Calculated properties

gas-phase oxidative addition Ru(cymene) + NH3 → RuH(cymene)(NH2), cymene: p-cymene
functional: ωB97X-D3(BJ)
N-H distance (broken bond, in the product): 2.37 Å
N-H Mayer bond order (broken bond, in the product): 0.06
Ru-N distance (new bond in the product): 1.90 Å
Ru-N Mayer bond order (new bond in the product): 1.04
Ru-H distance (new bond in the product): 1.62 Å
Ru-H Mayer bond order (new bond in the product): 0.89

niobium iridium silicide NbIrSi (No. 62), geometry optimized at the r²SCAN level, axis convention b < a < c
functional: LAK + Boltzmann transport with a constant mean free path
remark: not checked against measurements
transverse orbital magnetoresistance Δρ/ρ (averaged over three axes, with field times mean free path at 100 T nm): 2.0 %
transverse orbital magnetoresistance Δρ/ρ (averaged over three axes, with field times mean free path at 1000 T nm): 76 %
longitudinal orbital magnetoresistance Δρ/ρ (averaged over three axes, with field times mean free path at 100 T nm): 0.90 %
longitudinal orbital magnetoresistance Δρ/ρ (averaged over three axes, with field times mean free path at 1000 T nm): 21 %

amorphous InGaZnO4, O atom (bonded to 1 In, 2 Ga and 1 Zn; 3.45 Å from the defect) at interstitial H (charge +1; as a hydroxyl; nearest metals Zn at 2.2 Å, Zn at 2.4 Å, Zn at 2.7 Å, In at 2.7 Å and In at 2.9 Å)
functional: r2SCAN
remark: such values missed their lab check; a learned potential made the glass
quadrupole coupling C_Q of ¹⁷O: -2.80 MHz
field-gradient asymmetry η: 0.23

WC (P-6m2), free-standing 1.75 nm thick (11-20) film, 12 atomic layers, 300 K, current along [0001], by projection on atomic spheres
functional: r2SCAN
remark: magnetic here, unlike the bulk, perhaps spuriously; functionals differ widely on its moments
share of the ballistic conductance (layer 1 from the top, W/C): 19.7 %
share of the ballistic conductance (layer 2 from the top, W/C): 11.2 %
share of the ballistic conductance (layer 3 from the top, W/C): 8.5 %
share of the ballistic conductance (layer 4 from the top, W/C): 4.0 %
share of the ballistic conductance (layer 5 from the top, W/C): 3.6 %
share of the ballistic conductance (layer 6 from the top, W/C): 2.9 %

OH-terminated SiO<sub>2</sub>(101) (α-cristobalite, single silanols, 4.9 OH nm⁻²), etch step (*O)3Si(SH) + H2O(g) → (*O)3Si(OH) + H2S(g) (H2O replacing SH), simulation cell of 1.63 nm²
functional: r²SCAN+rVV10
Si-O distance at the transition state (a bond that the reaction forms): 1.76 Å
S-H distance at the transition state (a bond that the reaction forms): 1.96 Å
O-H distance at the transition state (a bond that the reaction breaks): 1.03 Å
Si-S distance at the transition state (a bond that the reaction breaks): 2.63 Å

clean Co(0001), reaction MoO2Cl2 → MoO2Cl* + Cl* (dissociative adsorption), A = 0.84 nm² per surface cell
functional: r²SCAN+rVV10
remark: not checked against measurements
adsorption energy before reaction (negative if bound): -2.65 eV
reaction energy (from the separated reactants to the product): -2.62 eV
reaction energy (from the separated reactants to the product, at the best site found): -3.23 eV

dissociative electron attachment to gas-phase CF<sub>3</sub>CH<sub>2</sub> yielding CF<sub>3</sub>CH⁻ + H, parent molecule: 2,2,2-trifluoroethyl radical
functional: B2GP-PLYP-D3(BJ)//ωB97X-D3(BJ)
remark: not checked against measurements
thermochemical threshold energy at 0 K: 2.82 eV

an As dangling bond (backed by two Ga) near the interface of Al2O3 on As-terminated GaAs(001), 0.7 Å into the GaAs from interface 1, the upper As-terminated (001) face of GaAs against Al2O3
functional: HSE06
remark: one site in one model; this method failed its lab check on Si and SiC; includes rebonding
mass-weighted displacement ΔQ between the charge states (+1/-1): 11.6 amu^½ Å

substrate-free SnO<sub>2</sub> film (tetragonal rutile, P42/mnm) with (110) orientation and 4 layers of cations, pristine surfaces, ε<sub>biaxial</sub> = -2%
functional: r²SCAN+rVV10
remark: not checked against measurements
mean cation Bader charge in cation layer 1 (counted from the surface, mean of both faces): 2.54 e
mean cation Bader charge in cation layer 2 (counted from the surface, mean of both faces): 2.61 e

substitutional Cu on the Ru site in amorphous Ru<sub>50</sub>Ti<sub>50</sub>, averaged over sites
functional: PBEsol on r²SCAN geometries
remark: not checked against measurements; a learned potential made the glass
substitution energy (against bulk Cu and bulk Ru): 0.42 eV

4H-SiC (P63mc), Co on Si's site, on the hexagonal site of Si, net spin 0 μB at charge +1 and 1 μB at charge 0
functional: HSE06
remark: a lower electronic state was found; such values missed their lab check
relaxation energy (charge +1, from the geometry of charge 0): 0.44 eV
Huang Rhys factor (charge +1, from the geometry of charge 0): 6.5
effective phonon energy (charge +1, along the +1/0 configuration coordinate): 61 meV
relaxation energy (charge 0, from the geometry of charge +1): 0.43 eV
Huang Rhys factor (charge 0, from the geometry of charge +1): 6.5
effective phonon energy (charge 0, along the +1/0 configuration coordinate): 59 meV

Pca2_1 ZrO<sub>2</sub> (010) slab in vacuum (4 cation layers), top and bottom surfaces each with 2 adsorbed H<sub>2</sub>O per 27 Å² cell, polar direction c
functional: PBEsol on r²SCAN+rVV10 geometries
remark: the same calculation in r2SCAN+rVV10 missed its lab check; it may have no barrier to the lower form; only metastable
surface energy (mean of both faces, relative to the crystal and free H2O at 0 K): -0.2 J/m2
energy change from the bare film (per H2O taken up, negative if favorable): -1.562 eV

gas-phase reaction Al(acac)(CH3)2 → Al(CH3)2 + acac, acac: acetylacetonate
functional: a collision-limit estimate on CCSD(T)//PBE0-D3(BJ) with Lindemann falloff
remark: not checked against measurements
log10 of an upper bound on the rate constant in s⁻¹ (300 °C, in 100 Pa of N2): -31.5

gaseous Ni(guan)2, guan: N,N'-diisopropyl-2-dimethylamidoguanidinato
functional: PBE0-D3(BJ)
remark: a ground state's spin is unsure
energy of the triplet relative to the singlet: 12.6 kJ/mol

magnesium nickel germanide MgNiGe (No. 62)
functional: PBEsol + Boltzmann transport
remark: the same calculation in r2SCAN missed its lab check
phonon-limited resistivity at 373 K (along a): 37.0 μΩ cm
phonon-limited resistivity at 373 K (along b): 16.0 μΩ cm
phonon-limited resistivity at 373 K (along c): 21.3 μΩ cm
phonon-limited resistivity at 373 K (averaged over directions): 21.9 μΩ cm

gas-phase dissociative electron attachment e⁻ + AsH(NHMe)2 → AsH(NHMe)⁻ + NHMe
functional: ωB97M-V//ωB97X-D3(BJ)
remark: not checked against measurements
thermochemical threshold energy at 0 K: 1.73 eV